RuZn3/aluminum phosphide (001) contact by r2SCAN with HSE06 band edges (remark: this method failed its lab check) -> electron injection barrier 0.63 eV, hole injection barrier 1.63 eV
Si2CN4(100) on a SrMg2Bi2(0001) substrate by r2SCAN+rVV10 -> interfacial work of separation 1.05 J/m², minimum interfacial distance 1.98 angstrom, interface dipole 1.28 eV
aluminum(001) in contact with β-gallia-structured gallium oxide (010) by r2SCAN+rVV10 (remark: this method failed its lab check) -> interfacial work of separation 2.52 J/m², work of adhesion W_ad (at most 2γ_metal) 2.39 J/m², equilibrium wetting angle θ_eq 0 °
barium hexafluorosilicate (11-20) on a lead fluoride (111) substrate by r2SCAN+rVV10 -> interfacial work of separation 0.60 J/m², minimum interfacial distance 2.52 angstrom, interface dipole 0.28 eV
crystalline niobium carbide on top of a-HfSiO4 by r2SCAN meta-GGA (remark: a learned potential made the glass; this method failed its lab check) -> metal gate effective work function 4.562 eV
distrontium germanide (001)/AlGaAs2(001) [zincblende (100)] heterojunction by r2SCAN+rVV10 with HSE06 band edges -> valence-band edge of Sr2Ge above that of AlGaAs2 0.23 eV, conduction-band edge of Sr2Ge above that of AlGaAs2 -0.74 eV
CdxMg1−xTe (x = 0.9375)/HgxMg1−xTe (x = 0.25) heterojunction grown on MgTe(001) by HSE06 + spin-orbit coupling -> conduction-band edge of Hg0.25Mg0.75Te above that of Cd0.9375Mg0.0625Te 0.165 eV, valence-band edge of Cd0.9375Mg0.0625Te above that of Hg0.25Mg0.75Te 0.326 eV, calculated bandgap of Cd0.9375Mg0.0625Te 1.353 eV, calculated bandgap of Hg0.25Mg0.75Te 1.844 eV
nickel monoaluminide (110) in contact with lanthanum scandate (100) by r2SCAN+rVV10 with HSE06 band edges -> electron injection barrier 2.28 eV
titanium digermanide (111) on a dicalcium stannide (100) substrate by r2SCAN+rVV10 -> minimum interfacial distance 2.67 angstrom, interface dipole 2.02 eV
titanium carbide/O-terminated diamond(001) contact by r2SCAN with HSE06 band edges (remark: this method failed its lab check) -> electron injection barrier 3.38 eV, hole injection barrier 1.91 eV
a-Al0.8Ta0.2O1.03N0.44 gate dielectric on 4H-SiC by r2SCAN with hybrid band edges (remark: a learned potential made the glass; this method failed a lab check: barrier for electrons) -> CBO (Al0.8Ta0.2O1.03N0.44 relative to 4H-SiC) 0.382 eV
tungsten disilicide (101) on a ZrCoBi(110) substrate by r2SCAN+rVV10 (remark: this method failed a lab check: work of separation) -> interfacial work of separation 2.91 J/m²